r2SCAN+rVV10 gives Tl3Tb2BiSe6 (space group C2/m) (remark: 4f levels left out) a calculated band gap with SOC of 0.49 eV and a calculated minimum direct band gap with spin-orbit coupling of 1.20 eV.
HSE06 predicts that Cs3Tm2BiTe6 (space group C2/m) (remark: 4f levels left out) has a calculated band gap with SOC of 1.95 eV and a calculated minimum direct band gap with spin-orbit coupling of 2.02 eV.
r2SCAN gives TlAgIrF6 (space group C2) a calculated band gap with SOC of 0.61 eV.
r2SCAN+rVV10 predicts that TlCuPu2Se4 (space group Cmcm) has a calculated band gap with SOC of 0.39 eV.
r2SCAN predicts that Ba3MgIrO6 (space group R-3c) has a calculated band gap with SOC of 0.38 eV.
r2SCAN gives Fr3PuF7 (space group Cm) a calculated band gap with SOC of 1.51 eV.
HSE06 gives Tl3HoI6 (space group C2) (remark: 4f levels left out) a calculated band gap with SOC of 2.87 eV and a calculated minimum direct band gap with spin-orbit coupling of 3.06 eV.
r2SCAN gives Ca5Cu2Ir2O12 (space group P1) a calculated band gap with SOC of 0.42 eV.